Calculated properties

ScAsS in P4/nmm, no. 129 by DFT (PBEsol) → lowest zone-center optical phonon frequency (negative if imaginary) -125.3 cm⁻¹
Ir5Co3Ru4 in C2, no. 5 by DFT (r2SCAN) → density ρ 16.17 g/cc, mean nearest-neighbor separation 2.615 Å, lattice parameter a 8.842 Å, unit cell dimension b 7.933 Å, c-axis lattice parameter 4.595 Å, conventional unit-cell parameter β 100.7 degrees